At the ωB97X-D3(BJ) level, the gas-phase reaction Cu(iPr-amd) + Al(C2H5)3 → Cu(C2H5) + Al(iPr-amd)(C2H5)2 (iPr-amd: N,N'-diisopropylacetamidinate) shows a first reactant's reacting Cu–N bond length of 2.02 Å, a Mayer bond index for the Cu-N bond that reacts in the first reactant of 0.97, a q(Cu) (Hirshfeld, reactant 1) of 0.36 e, a d(Al–C) of the reacting bond in the second reactant of 1.96 Å, a MBO of the reacting Al–C bond in reactant 2 of 1.03 and a Hirshfeld (stockholder) charge of aluminum in the second reactant of 0.57 e.
According to ωB97X-D3(BJ), the reactant complex of the gas-phase ligand exchange Cu(iPr-amd) + Al(N(CH3)2)3 → Cu(N(CH3)2) + Al(N(CH3)2)2(iPr-amd) (singlet; iPr-amd: N,N'-diisopropylacetamidinate) has a d(Cu–N) for the bond broken by the reaction of 1.93 Å, a Mayer bond order (MBO) of the Cu–N bond cleaved during the reaction of 1.00, a d(Al–N) for the bond broken by the reaction of 1.86 Å, a Mayer bond order (MBO) of the Al–N bond cleaved during the reaction of 0.79, a Cu-N bond distance (bond that forms during the reaction) of 1.96 Å and a Mayer bond order (MBO) of the Cu–N bond created during the reaction of 0.49.
At the ωB97X-D3(BJ) level, the gas-phase protolysis Cu(dmap)2 + (CH3)2NNH2 → Cu(CH3N(CH3)NH)(dmap) + Hdmap (Hdmap: 1-dimethylamino-2-propanol, dmap: 1-dimethylamino-2-propoxide) shows a d(Cu–N) of the new bond in the first product of 1.91 Å, a Mayer bond index for the Cu-N bond formed in the first product of 1.15, a Hirshfeld charge of Cu in the first product of 0.49 e, a length of the new hydrogen–oxygen bond in the second reaction product of 0.97 Å and a Mayer bond index for the H-O bond formed in the second product of 0.96.